Computed values

[SevenNet-l3i5 (machine-learned potential)] MgSiO₃(100) slab (C2/m), 20.7 Å film: surface energy per unit area = 0.93 J/m2
[GGA-PBEsol] TaP(112̄0) slab (P6̄m2), 11.5 Å film: surface energy per unit area = 2.86 J/m2
[MACE-MPA-0 (machine-learned potential)] Ni₃Mo(100) slab (Pmmn), 8.5 Å film: surface energy per unit area = 2.36 J/m2
[r²SCAN] Rh2O3 (R-3c), (0001) surface, 9.2 Å film (remark: doubtful: it includes the strain energy of another functional's geometry): surface energy per unit area = 1.60 J/m2